First-principles data

We ran r²SCAN on Zr5Si4 (space group R-3m) (+2.25% biaxial strain in the (0001) plane, other dimensions held) (remark: doubtful) and found that its energy relative to the unstrained cell is 14.88 meV/atom. We ran PET-MAD-S 1.6 (machine-learned potential) on tetragonal La4Cu4O4SSe3 (space group P4mm, tetragonal) (+0.8% uniaxial strain parallel to [110]) and found that its energy relative to the unstrained cell is 0.443 meV/atom and its uniaxial stress, positive in tension is 0.973 GPa. We ran Stillinger-Weber (force field) on rhombohedral Cd3Hg2SSe4 (space group R3m, rhombohedral) (under uniaxial strain of +2% in the [0001] direction, other dimensions fixed) and found that its energy relative to the unstrained cell is 3.227 meV/atom and its uniaxial stress, positive in tension is 1.879 GPa. When orthorhombic In3Al2Sb2As3 (space group Imm2, orthorhombic) (+3% biaxial strain in (010), no Poisson relaxation) is calculated with PBEsol, the energy relative to the unstrained cell is 19.15 meV/atom and the mean in-plane stress, positive in tension is 3.384 GPa. When rhombohedral Rh4Sb4SeS3 (space group R3, rhombohedral) (biaxially strained by -1.5% in the (0001) plane) is calculated with SevenNet-l3i5 (machine-learned potential), the energy relative to the unstrained cell is 4.089 meV/atom and the mean in-plane stress, positive in tension is -2.268 GPa. We ran SevenNet-l3i5 (machine-learned potential) on monoclinic Sc8Pt4Cu2ZnCd (space group P2/m, monoclinic) (biaxially strained by -1.6% in the (001) plane) and found that its energy relative to the unstrained cell is 4.768 meV/atom and its mean in-plane stress, positive in tension is -2.658 GPa. We ran PBEsol on monoclinic Rb3KCa2Pb2 (space group Pm, monoclinic) (biaxially strained by +1.5% in the (100) plane) and found that its energy relative to the unstrained cell is 0.928 meV/atom and its mean in-plane stress, positive in tension is 0.226 GPa. When tetragonal Pb4SnS3Se2 (space group I4/mmm, tetragonal) (biaxially strained by +2.4% in the (110) plane) is calculated with r²SCAN, the energy relative to the unstrained cell is 12.41 meV/atom and the mean in-plane stress, positive in tension is 2.816 GPa. We ran SCAN+rVV10 on orthorhombic ZrTe5 (space group Cmcm, orthorhombic) (biaxially strained by -2% in the (001) plane) and found that its energy relative to the unstrained cell is 4.820 meV/atom and its mean in-plane stress, positive in tension is -1.220 GPa. When orthorhombic Mg3CdF8 (space group Cmmm, orthorhombic) (biaxially strained by +3% in the (100) plane) is calculated with PBEsol, the energy relative to the unstrained cell is 12.02 meV/atom and the mean in-plane stress, positive in tension is 5.604 GPa. We ran PBEsol on monoclinic CdZrSi2O7 (space group C2, monoclinic) (-4.5% uniaxial strain parallel to [100]) and found that its energy relative to the unstrained cell is 14.33 meV/atom and its uniaxial stress, positive in tension is -7.967 GPa. When A-type Gd2O3 (biaxially strained by +0.5% in the (10-10) plane) is calculated with rigid-ion Morse (force field), the energy relative to the unstrained cell is -0.126 meV/atom and the mean in-plane stress, positive in tension is -0.260 GPa. When hexagonal BaRh3Sn2 (space group P6/mmm, hexagonal) (-3% biaxial strain in (11-20), no Poisson relaxation) is calculated with SevenNet-0 (machine-learned potential), the energy relative to the unstrained cell is 32.86 meV/atom and the mean in-plane stress, positive in tension is -9.087 GPa. When orthorhombic CdHg4SeTe4 (space group Imm2, orthorhombic) (biaxially strained by -3% in the (001) plane) is calculated with MACE-MPA-0 (machine-learned potential), the energy relative to the unstrained cell is 7.616 meV/atom and the mean in-plane stress, positive in tension is -1.147 GPa. When monoclinic SnC2O4 (space group C2/c, monoclinic) (biaxially strained by -0.5% in the (001) plane) is calculated with rev-vdW-DF2, the energy relative to the unstrained cell is 0.157 meV/atom and the mean in-plane stress, positive in tension is -0.246 GPa. When hexagonal Y3Sc3RhPbSi (space group P-6, hexagonal) (-3.6% biaxial strain in (0001), no Poisson relaxation) is calculated with r²SCAN, the energy relative to the unstrained cell is 36.32 meV/atom and the mean in-plane stress, positive in tension is -7.098 GPa. We ran MACE-MPA-0+D3(BJ) (machine-learned potential) on Mg2CdSn3O6 (space group Cm) (+2.25% shear strain between [100] and [010]) and found that its energy relative to the unstrained cell is 0.249 meV/atom and its shear stress is 0.201 GPa. When monoclinic Fe2Co2Cu5Au3 (space group Cm, monoclinic) (biaxially strained by -1.5% in the (001) plane) is calculated with MACE-MPA-0 (machine-learned potential), the energy relative to the unstrained cell is 2.987 meV/atom and the mean in-plane stress, positive in tension is -2.465 GPa. When orthorhombic GeSe2 (space group Fdd2, orthorhombic) (biaxially strained by -1.2% in the (100) plane) is calculated with r²SCAN, the energy relative to the unstrained cell is 1.079 meV/atom and the mean in-plane stress, positive in tension is -0.385 GPa. When trigonal Al3B3Sb4As2 (space group P3m1, trigonal) (biaxially strained by -2.4% in the (0001) plane) is calculated with PET-OMAD-S (machine-learned potential), the energy relative to the unstrained cell is 10.22 meV/atom and the mean in-plane stress, positive in tension is -3.245 GPa. We ran r2SCAN+D3(BJ) on rhombohedral Be2Zn2STe3 (space group R3m, rhombohedral) ([11-20], [0001] shear strain component = +3.38%) and found that its energy relative to the unstrained cell is 2.497 meV/atom and its shear stress is 1.036 GPa. When Ga2Te5 (space group I4/m) (+3% uniaxial strain along [100]) is calculated with PBEsol, the energy relative to the unstrained cell is 3.337 meV/atom and the uniaxial stress, positive in tension is 1.202 GPa. When rhombohedral InSe (+2.4% biaxial strain in (10-10), no Poisson relaxation) is calculated with rev-vdW-DF2, the energy relative to the unstrained cell is 5.538 meV/atom and the mean in-plane stress, positive in tension is 1.179 GPa. We ran PET-OMat-S (machine-learned potential) on tetragonal Ce2Pt4ZnSn3 (space group P-4m2, tetragonal) (biaxially strained by -0.75% in the (110) plane) and found that its energy relative to the unstrained cell is -0.023 meV/atom and its mean in-plane stress, positive in tension is -0.004 GPa.